Formula, Case, Method, Remark, Result
reaction Mo((CH3)3CN)2(C2H4)Cl* → Mo((CH3)3CN)2Cl* + C2H4* on Mo(110), -, optB88-vdW//rev-vdW-DF2, this method puts whole depositions too far uphill, reaction energy (each species adsorbed separately) -0.22 eV
O vacancy with added H near the amorphous HfO2/amorphous In2O3 interface, 0.6 Å into the amorphous In2O3 from interface 1, HSE06, one site in one model; one charge is only metastable; the passivant doesn't stay bonded at the defect; includes a wider rearrangement of the stack; this method missed its lab check, transition level above valence band of amorphous In2O3 (+3/+2) 3.47 eV
gas-phase ligand exchange Pt(MeCp)(CH3)3 + AlCl3 → Pt(MeCp)(CH3)2Cl + Al(CH3)Cl2, -, ωB97M-V//ωB97X-D3(BJ), -, Eckart tunneling factor at the highest transition state (100 °C) 1; Eckart tunneling factor at the highest transition state (200 °C) 1; Eckart tunneling factor at the highest transition state (300 °C) 1; Eckart tunneling factor at the highest transition state (400 °C) 1
cubic ZnSe, "Mg on the Zn site, neutral, 1e20 defects/cm³, 300 K, relaxation-time approximation", r²SCAN + T-matrix and Boltzmann transport, this method missed its lab check, phonon frequency (below which 50% of the heat is carried) 1.4 THz; phonon mean free path (below which 50% of the heat is carried) 110 nm
(101)-oriented α-cristobalite SiO2 with surface concentrations of 2.4 × 10¹⁴ OSi(CH3)3/cm² and 2.4 × 10¹⁴ OH/cm², "surface C atom (bonded to 3 H, and to C of the adsorbate; 0.2 Å below the adsorbate-free surface's top heavy atom) beside reacted acetic acid (turned into C3H7O2 (with CH3 from the slab, on Si)), coverage 0.61 per nm²", r²SCAN on r²SCAN+rVV10 geometries, one of several forms of this termination; other products may be lower, "Bader charge of C (ground state) 0.02 e; Bader charge of C (with the core hole, counting its charge) -1.10 e"
bilayer of α-In2Se3-type In2S3 (fourfold side up) on α-In2Se3-type In2S3 (fourfold side down) in AbBcA AcBbA stacking, "sites lettered from the bottom, anions in capitals", r²SCAN+rVV10, "not checked against measurements; a layer's own planes slip at some shifts, so it may keep its form only by symmetry", energy relative to AbBcA BaCcB stacking 94.13 meV per unit cell; interlayer spacing between the facing atomic planes 3.785 Å
C2H6 adsorbed on Al/Ir-terminated IrAl(110), -, RPBE//rev-vdW-DF2, the same calculation in rev-vdW-DF2 missed its lab check, adsorption energy (negative if bound) 0.12 eV; formation energy (against CH4(g) and H2(g)) 0.95 eV
electron-induced dipolar dissociation of gaseous ReBr2 into Br⁻ and ReBr⁺, -, B2GP-PLYP-D3(BJ)//ωB97X-D3(BJ), not checked against measurements, thermochemical threshold energy at 0 K 8.47 eV
SiO2 on Si0.5Ge0.5(001) strained to Si, "Si atom (bonded to 1 N at 1.63 Å, 1 O at 1.64 Å, 1 Ge at 2.37 Å and 1 Si at 2.39 Å; bonded to the added N; 0.8 Å into the Si0.5Ge0.5 from the interface) at an O vacancy with added N (charge -1; 0.1 Å into the Si0.5Ge0.5 from the interface) in a stack", HSE06 ΔSCF, atoms' shifts narrowly missed their lab check; one small model of the interface; the alloy is an ordered stand-in; includes a wider rearrangement of the stack; atoms move off their sites; the frozen core made Si's shifts 12% too large in test molecules, core-level Si 2p binding-energy shift (relative to the same atom without the defect) -1.47 eV
amorphous In-Ga-Zn oxide (In:Ga:Zn = 1:3:2), "O atom (bonded to 2 Ga and 2 Zn; 2.97 Å from the defect) at an O vacancy holding two H (charge 0; as two H on metals; the missing O was bonded to 1 In, 1 Ga and 2 Zn; nearest metals Zn at 1.7 Å, Ga at 1.9 Å, Zn at 2.3 Å, In at 2.4 Å and Zn at 3.5 Å)", r2SCAN, such values missed their lab check; a learned potential made the glass, quadrupole coupling C_Q of ¹⁷O -2.53 MHz; field-gradient asymmetry η 0.75
isolated Cu atom on Rh(111) precovered with 1/4 monolayer of N, -, PBEsol, the added element's arrangement is assumed, distance to the nearest Rh atom (at the easiest hop's saddle) 2.40 Å; height above the clean surface's outermost atom (at the easiest hop's saddle) 0.91 Å; Bader charge (at the easiest hop's saddle) 0.31 e; magnitude of its Hirshfeld spin moment (at the easiest hop's saddle) 0.00 μB
amorphous-phase InGaZnO4, "Zn atom (bonded to 4 O; 2.23 Å from the defect) at an O vacancy holding one H (charge -1; as H on metal; the missing O was bonded to 2 In, 1 Ga and 1 Zn; nearest metals In at 1.6 Å, In at 2.0 Å, Zn at 2.2 Å, Ga at 3.3 Å and Ga at 3.4 Å)", r2SCAN, "such values missed their lab check; a learned potential made the glass; metals trap two of the electrons, and in HSE06 such forms are almost never as stable as charge +1; the sign means little, as η is near 1", quadrupole coupling C_Q of ⁶⁷Zn 30.4 MHz; field-gradient asymmetry η 0.94